[HSE12] Al3 In1 Sb4 (space group Cm), (010) surface, 11.1 Å film: electron affinity = 4.0 eV
[SCAN+rVV10] Al5 P4 Sb1 (space group I-4), (100) surface, 4.4 Å film: electron affinity = 5.0 eV
[DFT (r2SCAN)] Be1 Na1 P1 (space group P4/nmm), (100) surface, 5.6 Å film: electron affinity = 2.8 eV
[DFT (r2SCAN)] LaAuS2 (space group Pmma), (001) surface, 5.8 Å film: electron affinity = 3.0 eV
[HSE12] Pt1 S6 Sn2 (space group C2/m), nanosheet, 2 layers: electron affinity = 4.4 eV
[HSE12s] Al5 As2 P2 Sb1 (space group Cm), (010) surface, 8.0 Å film: electron affinity = 4.2 eV
[hybrid DFT (HSE06)] RbTlAu2I4 (space group I222), (010) surface, 12.8 Å film: electron affinity = 2.9 eV
[vdW-DF] platinum diselenide (space group R-3m), nanosheet, 2 layers: electron affinity = 4.6 eV
[HSE06@PBE] θ-alumina, (100) surface, 22.9 Å film: electron affinity = 1.9 eV; vs experiment: Al2O3 (phase not stated): electron affinity = 1 eV
[hybrid DFT (HSE06)] Li4 N2 Zn1 (space group R-3m), (11-20) surface, 7.2 Å film: electron affinity = 2.1 eV
[rev-vdW-DF2] Rb2KAt3 (space group P-3m1), (11-20) surface, 5.2 Å film: electron affinity = 2.4 eV
[hybrid DFT (HSE06)] Bi1 La1 Ni1 (space group F-43m), (110) surface, 9.4 Å film: electron affinity = 2.8 eV
[hybrid DFT (HSE06)] Ca3 Cr1 N3 (space group Cmcm), (001) surface, 10.0 Å film: electron affinity = 2.2 eV
[HISS] Bi1 Sb1 Sc2 (space group Pbcm), (100) surface, 8.3 Å film (remark: doubtful): electron affinity = 4.2 eV
[hybrid DFT (HSE06)] RbNa2TaSe4 (space group I-42m), (100) surface, 7.5 Å film: electron affinity = 3.2 eV
[DFT (r2SCAN)] F2 H1 Tl1, (100)-oriented slab, about 9 Å thick (on the ordered crystal's own axes): electron affinity = 2.9 eV
[TM] wolframite-type magnesium molybdate, (001) surface, 7.3 Å film: electron affinity = 4.5 eV
[r2SCAN+D4+SOC] Br1 Sb1 Sr2 (space group I41/amd), (101) surface, 5.8 Å film: electron affinity = 1.5 eV
[hybrid DFT (HSE06)] Cs1 Sb1 Sn1 (space group C2/m), (110) surface, 8.4 Å film: electron affinity = 3.0 eV
[DFT-PBEsol] K1 Na1 Se2 Zn1, (001)-oriented slab, about 8 Å thick (on the ordered crystal's own axes): electron affinity = 2.7 eV
[TASK] YHBrI (space group R3m), sheet, 2 layers (remark: doubtful): electron affinity = 2.4 eV
[r2SCAN+D4] Ag2 S3 (space group Fdd2), (100) surface, 9.0 Å film: electron affinity = 4.6 eV
[r2SCAN+rVV10] cobalt(III) chloride (space group P-31m), nanosheet, 4 layers: electron affinity = 5.5 eV
[HSE12s] Cl6 Cu2 Sn1, neutral copper vacancy in a sheet, 36-atom cell (remark: doubtful): electron affinity = 6.1 eV